compound & space group & functional & result \\
\hline
VRb$_3$Br$_7$ & No. 8 & r²SCAN+U+rVV10 & magnetic moment on the vanadium atom 1.16 Bohr magnetons \\
FeCoF$_4$ & No. 14 & r²SCAN+U & cell volume per atom 11.9 Å³ per atom \\